DFT results

At the HSE06 level, an In atom (bonded to 5 O at 2.06 to 2.20 Å; 2.6 Å from the defect's centre; 3.2 Å into the amorphous In3GaZn2O8 from the interface) at N on O's site with added H (charge +3; spin moment 1 μB; 1.8 Å into the amorphous In3GaZn2O8 from the interface) in a stack of all-amorphous HfO₂-on-In₃GaZn₂O₈ stack (remark: one small model of the interface; includes a wider rearrangement of the stack; atoms move off their sites; a lower structure may be missing) shows a net charge on In from ground-state IAO population analysis of 1.19 e.